Computed values

HSE06 on r²SCAN+rVV10 geometries predicts that yttrium on the hafnium sublattice at the 90-degree head-to-tail (011) domain wall in Pca21-phase Hf0.5Zr0.5O2 (a twin that exchanges b and c, by the operation (a,c,b), cations ordered in planes that alternate along a, charge -1, defect at (0, 0, 0) of the non-polar parent's cell, one defect per 75 Å² of wall, wall moving with oxygen staying in its cation tetrahedron) (remark: not checked against measurements; the periodic cell distorts the wall's potential step; uncorrected for its images' field, which can attract the wall) has an overall energy barrier for the domain wall to pass the defect, easier direction of 0.217 eV and an overall barrier to wall passage through the defect, higher-barrier direction of 0.274 eV. transition-state theory on r²SCAN+rVV10 predicts that the reaction O-H* + Ru(EtCp)2 → O-Ru(EtCp)* + EtCpH (Ru(EtCp)2 = bis(ethylcyclopentadienyl)ruthenium) on amorphous Ta2O5 with 4.7 OH/nm² (1.27 nm² surface unit cell, gas-phase pressure of 10 Pa) (remark: this method missed its lab check on sticking probabilities; one patch of a glass that a learned potential made; the slab has a lower form) has a log10 of the net rate per site in s⁻¹ at 150 °C, ignoring competing reactions of -7.8, a log10 of the net rate per site in s⁻¹ at 250 °C, ignoring competing reactions of -4.5, a log10 of the net rate per site in s⁻¹ at 350 °C, ignoring competing reactions of -4.0 and a log10 of the net rate per site in s⁻¹ at 450 °C, ignoring competing reactions of -3.7. HSE06 on r²SCAN geometries gives an O atom (bonded to 1 In, 1 Ga and 1 Zn; to 1 In, 1 Ga and 2 Zn without the defect; 2.42 Å from the defect) at an O vacancy holding one H (charge +1; as H on metal; the missing O was bonded to 3 In and 1 Ga; nearest metals In at 2.2 Å, Ga at 2.3 Å, In at 2.3 Å, In at 2.7 Å and Ga at 3.6 Å) in amorphous InGaZnO4 (remark: such values missed their lab check; a learned potential made the glass) a ¹⁷O quadrupolar coupling constant C_Q of 5.51 MHz. harmonic transition-state theory on rev-vdW-DF2 gives *WO2Cl → *WO2 + *Cl on t-WSi2(112) (tetragonal phase, Si-terminated) (remark: this method missed its lab check on barriers; the saddle has no imaginary mode on a rigid slab; the surface itself rearranges) a log₁₀ of the forward rate constant kf (s⁻¹) at 200 °C of 8.5, a log₁₀ of the forward rate constant kf (s⁻¹) at 300 °C of 9.1 and a log₁₀ of the forward rate constant kf (s⁻¹) at 400 °C of 9.6. HSE predicts that a Si atom (bonded to 4 O at 1.59 to 1.81 Å; 3.1 Å from the defect's centre; 5.0 Å into the amorphous SiO2 from the interface) at a Si dangling bond (backed by three O) (charge +1; 4.0 Å into the amorphous SiO2 from the interface) in a stack of SiO2/Si(110) interface (remark: one small model of the interface; atoms move off their sites) has a ground-state Si partial charge from intrinsic atomic orbitals of 1.83 e. LC-ωPBE-D3(BJ)/SMD//B3LYP-D4 gives the conversion of CH3C(O)OOH and SiF2(SiH3)2 to CH3COOH and SiF2(SiH3)(OSiH3) in an aqueous medium (undissociated solutes at 1 mol L⁻¹ in pure water, no explicit solvent molecules) (remark: checked against only a few measurements) a G(products) − G(reactants) at 25 °C of -543.3 kJ/mol. r²SCAN predicts that Zn_Si-As_Si in silicon (lowest formation energy configuration for each q) has a V_rel (q = -1, EF = VBM) of 3.2 Å3, a charge-state -1 relaxation volume, Fermi level pinned to the conduction band edge of 6.0 Å3, a formation energy shift per percent of tensile biaxial (001) strain, q = -1, at EF = EV of -24 meV/%, a minimum ∂E_form/∂ε over orientations, uniaxial tension along [110] with lateral relaxation, charge state -1, Fermi level at Ev of -13 meV/% and a formation energy change per unit tensile strain under [110] uniaxial stress, highest value over orientations, q = -1, EF at the valence band maximum of -10 meV/%. ωB97M-V//ωB97X-D3(BJ) predicts that cleavage of the GeH2(SiH3)–H bond in gas-phase GeH3(SiH3) (remark: not checked against measurements) has a BDE(0 K) of 3.44 eV. r²SCAN+rVV10 gives gallium-doped wurtzite Al0.75Sc0.25N (16.7% of cation sites) ((0001)-oriented film at +2% biaxial strain, single Al28Sc12Ga8N48 special quasirandom structure) an average QTAIM atomic charge of Al of 2.49 e, an average QTAIM atomic charge of Ga of 1.64 e, an average QTAIM atomic charge of Sc of 1.90 e and an average QTAIM atomic charge of N of -2.20 e. GGA-PBEsol gives anatase-phase TiO2 with 4 Al substituted for Ti and 2 O atoms removed in a cell of 12 formula units (lowest-energy config. found, stress = 0, SG C2/c, ideal anatase axes, a ≤ b, single domain, const. strain, T = 0 K) (remark: the same calculation in r2SCAN+rVV10 missed its lab check) a smallest eigenvalue of the static dielectric tensor of 14.8, an intermediate principal static dielectric constant of 16.4 and a largest principal zero-frequency dielectric constant of 21.5. optB88-vdW//rev-vdW-DF2 gives the reaction Mo(N(CH3)2)* → Mo* + N(CH3)2* on Mo(110) (remark: this method puts whole depositions too far uphill) a reaction energy with each species adsorbed separately of -0.12 eV. r²SCAN+rVV10 gives polar orthorhombic (Pca21) HfO2 with La on 6.25% of the cation sites, Y on 6.25% of the cation sites and compensating vacancies on 3.12% of the O sites (stress-free, one quasi-random Hf28La2Y2O62 cell, uniform polarization reversal with the polar and spacer layers swapping roles) (remark: not checked against measurements) an energy barrier for polarization reversal of 70.3 meV per formula unit, an end-point energy difference of the switching path (final minus initial) at fixed dopant arrangement of 54.5 meV per formula unit and a Ps along c (ΔP/2) of 42.5 μC/cm2. ωB97M-V//ωB97X-D3(BJ) gives gaseous ZrCl2(NH2) (name: amidodichlorozirconium) an E(cation, optimized) − E(cation, neutral geometry) of -0.17 eV and a negative-ion energy change on relaxing from the neutral's geometry of -0.12 eV. r²SCAN (VASP) gives Sn_Sb at the ISF on the (111) plane in aluminum antimonide (F-43m) (charge q = -1, vs. the same site in the bulk on the polar fault's lower-energy side) (remark: not checked against measurements; uncertain by about 0.005 eV from the potential step across the fault) a site energy E_site in hexagonal (ABA) stacking at a distance of 0.5 Å from the central plane of the fault in the anion-face direction of 0.009 eV, a segregation energy in a hexagonally stacked layer 3.1 Å from the fault centre towards the cation face of 0.006 eV, a relative defect energy ΔE at a cubic (k) site 4.0 Å from the fault mid-plane towards the anion-polar face of 0.005 eV and a relative defect energy ΔE at a cubic (k) site 11.2 Å from the fault mid-plane towards the anion-polar face of -0.001 eV. RPBE//r²SCAN+rVV10 gives the reaction N(surface) + 3 HCl(g) → 3 Cl(surface) + NH3(g) on initially bare TiN(100), after replacing 5.6 N per nm² by 3 Cl each (0.71 nm² supercell) (remark: not checked against measurements; a rebuilt layer, which a real surface needn't reach) an average reaction energy from zero to this coverage of -1.08 eV and an interval-averaged reaction energy (coverage from 2.8/nm² to the current coverage) of -0.23 eV. ωB97M(2)//PBE0-D3(BJ) gives the gas-phase reaction SiHCl3 + H2O → SiHCl2(OH) + HCl (remark: not checked against measurements; the barrier from the reactants' complex may be much higher) an apparent enthalpy barrier of the single step at 298 K, relative to infinitely separated reactants of 76.5 kJ/mol. transition-state theory on RPBE//r²SCAN+rVV10 gives the etch step *IrO + *O → IrO2(g) (the Ir is an adatom, and takes O from the terrace) on Ir(111) with 8.8 O per nm² on its terrace (1.02 nm² cell) (remark: not checked against measurements; a higher saddle may lie on the way; the products lie above the transition state) a log10 of the rate coefficient for barrier crossing in s⁻¹ at 25 °C of 9.6, a log10 of the rate coefficient for barrier crossing in s⁻¹ at 250 °C of 11.0 and a log10 of the rate coefficient for barrier crossing in s⁻¹ at 600 °C of 11.7. GGA-PBEsol predicts that the band of the bend of OH bonded to two Hf (the 5th highest in wavenumber of 5 such; one mode per cell) at the reacting site after the step O-H* + HfI4 → O-HfI3* + HI on hydroxylated (-111) surface of monoclinic HfO2 with 2.3 terminal OH/nm² and 2.3 bridging OH/nm² (1.3 nm² surface cell) (remark: such values missed their lab check in r2SCAN+rVV10; the product may have lower forms) has a harmonic frequency of 586 1/cm. HSE06 (partly with r²SCAN force constants) + T-matrix and Boltzmann transport predicts that Cl_P in gallium(III) phosphide (defect charge +2, carrier-phonon scattering not included) (remark: the same calculation in r2SCAN missed its lab check on dopants that give free carriers; the defect's scattering is probably a little low) has a defect concentration for a 10% reduction in lattice thermal conductivity at 300 K of 1.1e+18 cm^-3 and a defect concentration for a 50% reduction in lattice thermal conductivity at 300 K of 2.7e+19 cm^-3. r²SCAN predicts that InAs (F-43m) with a substitutional yttrium concentration of 1.1×10²¹ cm⁻³ (6.25% of the indium sublattice) (neutral dopant repeated periodically, cell clamped at the dopant-free r2SCAN+rVV10 lattice, SO coupling ignored) (remark: the same calculation in HSE06 missed its lab check) has a calculated dopant-induced band-gap change ΔEg between host-derived band edges of 0.339 eV. r²SCAN+rVV10 predicts that a free-standing (111) slab of monoclinic (P21/c) ZrO2 with 8 cation layers (adsorbate-free) (remark: not checked against measurements) has an average Bader charge on the cations of cation plane 1, counting inwards from the surface (mean of the two sides) of 2.63 e, an average Bader charge on the cations of cation plane 2, counting inwards from the surface (mean of the two sides) of 2.67 e, an average Bader charge on the cations of cation plane 3, counting inwards from the surface (mean of the two sides) of 2.67 e and an average Bader charge on the cations of cation plane 4, counting inwards from the surface (mean of the two sides) of 2.67 e. ωB97M-V/SMD//B3LYP-D4 predicts that the reaction of Sn(OH)2(CH3)(OSn(OH)3) with H2O in water to yield Sn(OH)3(CH3) and Sn(OH)4 (undissociated solutes at 1 mol L⁻¹ in pure water, no explicit solvent molecules) (remark: checked against only a few measurements) has a G(products) − G(reactants) at 25 °C of -7.1 kJ/mol and a ΔE_elec of reaction of 26.0 kJ/mol. PBE0-D3(BJ)//ωB97X-D3(BJ) predicts that the gas-phase dissociative ionization e⁻ + CH2SiMe3 → CH3Si(CH)(CH3)2 + H⁺ + 2 e⁻ (parent molecule: trimethylsilylmethyl radical) (remark: not checked against measurements) has a minimum energy thermochemically required for the reaction at 0 K of 17.93 eV. PBE0-D3(BJ) on r²SCAN+rVV10 geometries predicts that the reaction Si-C + HF → Si-F + H-C of one molecule with one Si-C bond in amorphous SiC:H dielectric whose H atomic fraction is 42% (represented by Si40C44H60) (lowest value found among bonds of this type) (remark: the same calculation in r2SCAN+rVV10 missed its lab check on reaction energies; the glass is a bond-switching model) has a ΔEr with respect to the isolated gas molecule and the empty glass host (exothermic if < 0) of -1.96 eV. ωB97M-V//ωB97X-D3(BJ) predicts that gaseous Ti(NH2)4 (name: tetraamidotitanium) (remark: not checked against measurements) has a vertical ionization potential of 9.01 eV, an IE_ad of 8.12 eV, an AEA of 0.30 eV and a first VDE of the corresponding monoanion of 0.88 eV. rev-vdW-DF2 gives CHNCHO adsorbed on Cu(111) a shortest C–Cu bond length between adsorbate and surface of 1.93 Å, a shortest N–Cu bond length between adsorbate and surface of 2.01 Å, a shortest O–Cu bond length between adsorbate and surface of 2.22 Å, a maximum C-H bond length within the adsorbate of 1.11 Å, a maximum C-N bond length within the adsorbate of 1.37 Å and a d(C–O) in the adsorbate of 1.24 Å. rev-vdW-DF2 on r²SCAN+rVV10 geometries predicts that a single sulfur atom on a suspended graphene membrane with one carbon atom missing (remark: r2SCAN+rVV10 missed the one such barrier measured; only between two bound sites, not for getting free; partly strain, at r2SCAN+rVV10's lattice constant) has a ΔE‡ for passage through the sheet (from the landing site) of 2.55 eV. r²SCAN gives a Ga atom (bonded to 4 O; to 5 O without the defect; 2.48 Å from the defect) at an O vacancy (charge +2; the missing O was bonded to 4 Ga; nearest metals Ga at 2.2 Å, Ga at 2.2 Å, Ga at 2.5 Å, Ga at 2.7 Å and Ga at 3.5 Å) in amorphous indium-gallium oxide (1:5 In:Ga) (remark: not checked against measurements; a learned potential made the glass; without the cell's charged background, about 0.2 eV higher per unit of positive charge; with the core hole its sign may differ) a Ga 1s XPS binding energy shift (initial-state approximation) referenced to the mean of all Ga sites in the defect-free film of 0.07 eV and an initial-state contribution to the Ga 1s binding energy shift, referenced to the same atom with no defect present of 0.31 eV. GGA-PBEsol predicts that interstitial B at the (110) twin boundary in MnP-type NiSi (one solute atom per 0.68 nm²) (remark: not checked against measurements) has a segregation energy at the most stable site, relative to an interstitial site in bulk NiSi (negative = favourable) of -0.37 eV. rev-vdW-DF2//r²SCAN+rVV10 gives the reaction NH3(g) → NH2* + H* (dissociative adsorption; NH2 goes to the Si atom and H to the C atom) at an atom of a step's edge and a top atom bonded to it (bare C and bare Si) on otherwise H-passivated 4H-SiC(0001) surface with bilayer-high steps (2.62 nm² supercell) (remark: not checked against measurements) a ΔE_ads before reaction (negative if bound) of -1.68 eV and an energy of the product relative to the separated reactants of -3.33 eV. GGA-PBEsol predicts that polar orthorhombic ZrO2 (space group 29) with cation-site Y at 18.8% and compensating O vacancies on 4.69% of the O sublattice (zero external stress, random alloy modelled by one Zr26Y6O61 SQS) (remark: not checked against measurements; the polar phase is strongly distorted; a more distorted form of the stress-free polar phase is lower) has an arithmetic mean of the Voigt and Reuss bulk moduli of 190 GPa and a shear modulus G (VRH) of 78 GPa. PBEsol ΔSCF on r²SCAN+rVV10 geometries predicts that a C atom (bonded to 2 H, C and Al) of intact adsorbed AlEt3 on clean RuAl(110) (areal coverage of 1.00 per square nanometer) (remark: its lab check passed, but had no case like this) has a C 1s core-level binding energy relative to EF (calibrated against one experimental peak) of 283.54 eV.